1T-SiTe2 [P-3m1, no. 164] was studied in rev-vdW-DF2, where its magnetic moment equals 0.00 μB per atom.

Within HSE06 hybrid DFT, K2PbUO6 [Fm-3m] is found to have a theoretical bandgap of 3.17 eV.

MgAl2SiAs4 [I-4, no. 82] was studied in G0W0 with spin-orbit coupling, where its theoretical bandgap equals 2.07 eV.

Cs2InAsTe [Ima2, no. 46] was studied in r2SCAN+rVV10, where its average volume per atom equals 42.5 Å^3/atom.

La2CuSbSe5 [Pnma, no. 62] was studied in r2SCAN meta-GGA, where its high-frequency dielectric constant equals 12.89.

Within G0W0 with spin-orbit coupling, GaGeCN [P3m1, no. 156] is found to have a theoretical bandgap of 3.31 eV.

The (110) surface plane of BP7O10N6 [P1, no. 1] was studied in r2SCAN meta-GGA (remark: may be polar), where its surface formation energy equals 1.22 J/m^2.

calcium ruthenium oxide (CaRu2O6) [P-31m, no. 162] was studied in r2SCAN meta-GGA, where its site magnetic moment (max.) equals 1.43 μB, its magnetization equals 0.00 T and its energy advantage of parallel spin alignment over the best alternative arrangement equals -159 meV per magnetic atom.

Ca2InO(OH)3 [R3m, no. 160] was studied in r2SCAN meta-GGA, where its theoretical bandgap equals 1.34 eV.

samarium osmium boride (SmOs4B4) [P42/n, no. 86] was studied in phonons alone in r2SCAN, at 300 K, where its electron mean free path λ at 300 K (r2SCAN) equals 1.1 nm.

calcium cobalt oxide (CaCo6O12) [P-1, no. 2] was studied in r2SCAN+U, where its site magnetic moment (max.) equals 1.03 μB, its magnetization equals 0.00 T and its energy advantage of parallel spin alignment over the best alternative arrangement equals -17 meV per magnetic atom.

K2OsO2F4 [I4/mmm] was studied in r2SCAN+rVV10, where its formation energy equals -2.23 eV per atom.

Within r2SCAN meta-GGA, palladium zinc arsenide (PdZnAs) [F-43m, no. 216] is found to have a density of 7.84 g/cc, an energy relative to competing phases of 140 meV/atom, an energy of cohesion of 3.11 eV per atom and a DOS(EF) of 0.35 per eV per atom.

lithium magnesium silicide (Li12Mg3Si4) [I-43d, no. 220] (start: r²SCAN) was studied in G₀W₀@r2SCAN, where its hot-electron lifetime at 2 eV (G0W0) equals 7.1 fs, its electron inelastic mean free path λ at 2 eV in the G0W0 approximation equals 2.4 nm, its G0W0 quasiparticle lifetime of holes 2 eV below the Fermi level equals 10.0 fs, its hot-hole inelastic mean free path λh at 2 eV from one-shot GW equals 2.4 nm and its electron inelastic mean free path λ at 5 eV in the G0W0 approximation equals 0.7 nm.

As measured, Te2O5 (P21) has a density of 5.69 g/cm³. Te2O5 [P21/c] was studied in HSE06 hybrid DFT, where its theoretical min. direct gap equals 3.33 eV, its density equals 5.43 g/cc and its energy relative to competing phases equals 6 meV/atom.

Within phonons alone in r2SCAN, at 300 K, niobium nitride (Nb2N) [Pbcn, no. 60] (spin-orbit: if heavy) is found to have a r2SCAN electron-phonon resistivity at 300 K, SOC-corrected where applicable of 35.60 μΩ-cm and a conduction-electron mean free path at 300 K calculated with r2SCAN plus any correction for spin-orbit interaction of 4.1 nm.